Simulation summary

GFN1-xTB (tight binding) run on Ga2PAs [Cm], -3% biaxial strain in the (100) plane finished: volume = 22 Å³ per atom
PBE+D4 run on Cd5ZnO6 [P-3m1], +4.5% biaxial strain in the (0001) plane finished: volume = 13 Å³ per atom
rev-vdW-DF2 run on AuCoSb4 [C2/m] finished: volume = 23 Å³ per atom
r²SCAN+D3(BJ)-ATM run on SnGeSi2O8 [Pm], (001) biaxial strain, ε = +1.5% finished: volume = 9 Å³ per atom
PET-OMat-S (machine-learned potential) run on Pt6HfSi6 [P6/mmm], P = 10 GPa finished: volume = 15 Å³ per atom
DFT-PBE run on Al4P3As [Amm2] finished: volume = 22 Å³ per atom
PET-OMat-S (machine-learned potential) run on TiZrBa2O6 [P4/mmm], ε_[001] = +3%, uniaxial finished: volume = 14 Å³ per atom
PBE+D3(BJ) run on Zr2HfSe6 [C2/m], ε_[100] = +2.4%, uniaxial finished: volume = 25 Å³ per atom